Calculated properties

threefold-coordinated C adatom in a hollow site, bonded to three Si and carrying a dangling bond, near SiO₂ on the polar faces of 4H-SiC (model 3), 0.5 Å into the amorphous SiO2 from interface 1, the Si face, (0001), of 4H-SiC against SiO2, total charge 0, reaction: C-H → H in one of that atom's back bonds | HSE06 + transition-state theory with a kT/h prefactor (remark: one path at one site in one model; this method missed its lab check) | log10 of the zero-point-corrected forward rate per second (at 125 °C) -38.7 | log10 of the zero-point-corrected forward rate per second (at 400 °C) -17.4 | log10 of the zero-point-corrected reverse rate per second (at 125 °C) 10.0 | log10 of the zero-point-corrected reverse rate per second (at 400 °C) 11.4
MgO, B–vacancy defect pair (BMg–VO), charge +2, Cs symmetry, local vibrational mode: the 4th highest of 4 | r²SCAN | share of the mode's kinetic energy (on the defect's B) 0.57 | share of the mode's kinetic energy (on an O 1.40 Å from the defect's B) 0.08 | share of the mode's kinetic energy (on an O 1.41 Å from the defect's B, the higher in share of 2 such) 0.07 | share of the mode's kinetic energy (on an O 1.41 Å from the defect's B, the lower in share of 2 such) 0.07 | angle of the motion from a ⟨111⟩ direction (for the defect's B) 2 degrees
missing oxygen atom near the interface of o-Hf₀.₅Zr₀.₅O₂(100) on a-Al₂O₃, 2.3 Å into the amorphous Al2O3 from interface 1, total charge +1, reaction: H in the O vacancy → the vacancy + H on a nearby anion | r2SCAN + harmonic transition-state theory (remark: one path at one site in one model; only H's modes are counted; no tunnelling; not checked against measurements) | kinetic isotope effect on the forward rate, hydrogen over deuterium (at 125 °C) 1.6 | kinetic isotope effect on the forward rate, hydrogen over deuterium (at 400 °C) 1.5
bare W(110), surface W atom (bonded to 10 W, and to O of the adsorbate; level with the adsorbate-free surface's top heavy atom; one of 2 alike) beside reacted SOCl2 (split into S (on W), O (on W) and 2 × Cl (on W)), coverage 0.88 per nm² | r2SCAN+rVV10 (remark: other products may be lower) | shortest bond length W-W 2.66 Å | longest bond length W-W 3.17 Å | bond length W-O (to the adsorbate) 2.02 Å
magnesium at the coincidence-lattice interface between Cu(111) and the N-terminated (0001̄) face of wurtzite-structure AlN, 1 solute per 0.72 nm², 13:9 surface unit cell match, twist angle 13.9°, AlN strain -2.2% and -2.2% | r²SCAN (remark: not checked against measurements; an idealized interface, with no sites tried inside the AlN; the cell's two interfaces act on each other across the thin layer; the fracture surfaces are metastable; the conductor would break within itself first) | free-surface segregation energy from a substitutional site in bulk Cu (negative if bound) (solute on the Cu fracture surface) -1.07 eV
freestanding (001)-oriented antipolar Pbca ZrO₂ thin film with a thickness of 6 cation layers, reference cell for hkl: 10.1 × 5.3 × 5.1 Å, O → NH substitutions per face: 2 per 53 Å² | r2SCAN+rVV10 (remark: not checked against measurements) | spacing between cation layers 1 and 2 (counted from the surface, mean of both faces) 2.488 Å | spacing between cation layers 2 and 3 (counted from the surface, mean of both faces) 2.550 Å | spacing between cation layers 3 and 4 (counted from the surface, mean of both faces) 2.547 Å
O vacancy with extra S near the Si(001)/SiO₂ interface, model 2, 0.8 Å from interface 1 on the Si side | HSE06 (remark: one site in one model; not checked against measurements) | passivation reaction energy (negative if exothermic) exchanging atoms with orthorhombic S8 (Fermi level at mid-gap of Si) -1.04 eV | passivation reaction energy (negative if exothermic) from H2S, releasing H2 (Fermi level at mid-gap of Si) -0.62 eV
reaction 5 Ti(CH3)2Cp2(g) + 13 Si2H6(g) → Ti5Si3(s) + 10 cyclo[CH(SiH3)CHCHCHCH](g) + 5 C2H4(g) + 3 H2(g) + 13 SiH4(g) | r2SCAN+rVV10//rev-vdW-DF2 (remark: this method missed its lab check, putting depositions too far uphill) | electronic reaction energy 8.22 eV | reaction free energy with each gas at 1 bar (200 °C) -1.08 eV | reaction free energy with each gas at 1 bar (300 °C) -2.75 eV | reaction free energy with each gas at 1 bar (400 °C) -4.38 eV
the second intermediate in the aqueous oxidation of the Ge-Si bond of Ge(SiH3)(OH)2-SiH3 (a cluster model of SiGe) by HO2⁻, 2 further explicit waters, etchant at 1 mol/L, multistep oxidation; at this point: with the bond broken and nothing in its place | B3LYP-D4/C-PCM | Ge-Si distance (bond to the leaving group) 4.273 Å
bixbyite (Ia-3) Y₂O₃ with a hydroxylated (111) face carrying bridging OH at an areal density of 3.1 nm⁻², surface O atom (bonded to H and 3 Y; 0.6 Å below the adsorbate-free surface's top heavy atom) beside reacted EtSH (split into C2H5S (on Y) and H (on O)), adsorption density 0.52 nm⁻² | HSE06 ΔSCF on r2SCAN+rVV10 geometries (remark: its lab check passed, but had no case like this; other products may be lower) | core-level O 1s binding energy (from the vacuum level of the adsorbate-free surface, calibrated to one measured line) 535.70 eV | core-level O 1s binding-energy shift (relative to the substrate's own line) 2.89 eV
reaction Al(N(CH3)2)3* + ZrCp2Cl2* → Al(N(CH3)2)3Cl* + ZrCp2Cl* on Al-terminated D023-ZrAl3(110) | optB88-vdW//rev-vdW-DF2 (remark: this method puts whole depositions too far uphill) | reaction energy (each species adsorbed separately) -0.18 eV
*Ir(CH₂CHCH₂)₃ → *Ir(CH₂CHCH₂)₂(CH₂CCH₂) + *H on CH₂CHCH₂*-precovered Ir(111), 3.1 CH₂CHCH₂* nm⁻², slab cell with a surface area of 1.61 nm² | harmonic transition-state theory on rev-vdW-DF2 (remark: this method missed its lab check on clean surfaces' barriers; may be too fast, as any rise to the separated fragments isn't counted) | log10 of the forward rate constant in s⁻¹ (200 °C) 7.6 | log10 of the forward rate constant in s⁻¹ (300 °C) 8.7 | log10 of the forward rate constant in s⁻¹ (400 °C) 9.5
the gas-phase dissociative electron attachment e⁻ + AsMe2(OtBu) → AsMe2 + OtBu⁻ | CCSD(T)//ωB97X-D3(BJ) (remark: not checked against measurements) | thermochemical threshold energy at 0 K 1.35 eV
As monovacancy near the interface of Al₂O₃-capped, In-terminated InAs(001), 5.1 Å into the InAs from interface 1, the upper cation-terminated (001) face of InAs against Al2O3, at a site bonded to 4 In, Fermi level at the VBM of InAs, against grey As | HISS (remark: one site in one model; the defect moves or rebonds away from this site; not checked against measurements) | formation energy (charge -3) 6.76 eV
h-BN, Si–Si defect pair (SiB–SiB), at the measured lattice, charge +1, spin 1/2, about C1 symmetry, nucleus: N with 3 B at 1.44 to 1.45 Å, 3.77 Å from the atom with the most spin | PBEsol on HSE06 geometries | isotropic ¹⁴N hyperfine coupling a 2.09 MHz | axial ¹⁴N hyperfine coupling b (A∥ = a + 2b) 0.36 MHz | quadrupole coupling eQVzz/h of ¹⁴N 0.21 MHz | net spin on the atom (in its Voronoi cell) 0.010 electrons
oxidation in aqueous solution of the Si-Si bond in SiHF-Si on an edge of a ten-silicon-atom cage capped with H, mimicking a (100) face, by H₂O₂ together with F⁻ ions, +3 explicit H2O, [preassociated etchant] = 1 M, stepwise oxidation | LC-ωPBE-D3(BJ)/SMD//B3LYP-D4 (remark: this method missed its lab check; B3LYP-D4 and ωB97M-V disagree, so the saddle may be misplaced) | Gibbs energy barrier at 25 °C (largest rise from the reactants or any minimum reached first, even off the path) 89.9 kJ/mol | log10 of the Eyring rate per bond in s⁻¹ (25 °C, 1 mol/L of preassociated etchant) -3.0